DFT results

Q: What does HSE06 give for SnGe5S2Te4 [Cm] (-2% uniaxial strain along [100]) (remark: doubtful: the cells may differ in a second way, such as a distortion that only some of them made, so their differences needn't come from the stated change)?
A: The theoretical smallest direct gap is 0.556 eV, the strain-induced change in total energy is -2.793 meV per atom and the uniaxial stress (tension positive) is 1.431 GPa.

In the lab, unstrained CdO (rocksalt, Fm-3m) shows a smallest direct gap of 2.35 eV (direct optical gap).
Q: What does HSE06 give for wurtzite CdO ([1-100] axis strained by +2%, remaining dimensions unchanged)?
A: The theoretical smallest direct gap is 0.861 eV.

Q: What does GW (G0W0 from r2SCAN) give for MgCdTeS [Pm] (+3.6% shear strain between [001] and [010])?
A: The theoretical smallest direct gap is 2.232 eV.

Task: estimate the GW (G0W0 from PBEsol) result for HgPb3Te4 [Pm].
Answer: theoretical smallest direct gap 1.232 eV

Q: What does LDA give for SnNaBr3 [Cmc21] ((010) in-plane biaxial strain of +1.5%, no out-of-plane cell relaxation)?
A: The theoretical smallest direct gap is 2.346 eV.

Task: estimate the B3LYP result for AlRhZrSr [F-43m].
Answer: theoretical smallest direct gap 1.609 eV

Q: What does HSE06 give for SnSi3 [P-4m2]?
A: The theoretical smallest direct gap is 1.065 eV.

Task: estimate the HSE06 result for Ag2CdI4 [P-42m].
Answer: theoretical smallest direct gap 2.858 eV

Q: What does DSH give for B2PAs [P-4m2] (-1.2% uniaxial strain parallel to [100])?
A: The theoretical smallest direct gap is 1.932 eV.

Q: What does PBEsol give for AuLiO2 [Cmcm]?
A: The theoretical smallest direct gap is 1.385 eV.

Q: What does r2SCAN give for Ba2SeH2 [I4/mmm] (on the lattice of Sr2SeH2)?
A: The theoretical smallest direct gap is 2.359 eV.

Q: What does HSE06 give for RbPF6 [C2/m]?
A: The theoretical smallest direct gap is 9.748 eV.